Simulation summary

When substitutional Bi on the Sb site (BiSb) in tetragonal NbSiSb (P4/nmm) (1 in 8) is calculated with LDA (VWN), the near-Fermi-level density of states (DOS, window half-width ≈ 0.4 eV) is 0.251 states/eV per atom. When substitutional Al on the Co site (AlCo) in tetragonal CoPdNi2 (P4/mmm) (1 in 8) is calculated with DFT (r2SCAN), the near-Fermi-level density of states (DOS, window half-width ≈ 0.4 eV) is 0.992 states/eV per atom, the degree of spin polarisation around E_F is -65.18 %, the total spin moment per cell is 25.84 μB and the largest atomic spin magnetic moment is 2.084 μB. When a neutral Pd vacancy in ScPdGa5 (P4/mmm) (28-atom cell) is calculated with hybrid DFT (HSE06), the near-Fermi-level density of states (DOS, window half-width ≈ 0.4 eV) is 0.279 states/eV per atom. We ran hybrid DFT (HSE06) on trigonal NiCu2 (P-3m1) and found that its near-Fermi-level density of states (DOS, window half-width ≈ 0.4 eV) is 0.414 states/eV per atom. We ran DFT-PBEsol on substitutional Mo on the Ta site (MoTa) in trigonal TiSi3TaC5 (P3m1) (1 in 4) and found that its near-Fermi-level density of states (DOS, window half-width ≈ 0.4 eV) is 0.197 states/eV per atom. When a neutral Ni vacancy in Ir3NiB3 (R-3) (28-atom cell) is calculated with SOGGA, the near-Fermi-level density of states (DOS, window half-width ≈ 0.4 eV) is 0.394 states/eV per atom. When substitutional Zr on the Fe site (ZrFe) in L12 Fe3Ge (4.17% Zr) is calculated with DFT (r2SCAN), the near-Fermi-level density of states (DOS, window half-width ≈ 0.4 eV) is 0.461 states/eV per atom, the degree of spin polarisation around E_F is -12.63 %, the total spin moment per cell is 59.08 μB and the largest atomic spin magnetic moment is 2.818 μB. We ran r²SCAN+SOC on a neutral Sr vacancy defect (VSr) (18-fold site) in triclinic SrPt5Sb (P-1) (42-atom cell) and found that its near-Fermi-level density of states (DOS, window half-width ≈ 0.4 eV) is 0.613 states/eV per atom.